Simulation summary

Within r²SCAN, TlPdBa2 [P-3m1] is found to have a crystal density of 6.58 g cm⁻³, a cohesive energy of the solid of 3.03 eV per atom and a DOS at EF of 0.84 per eV per atom.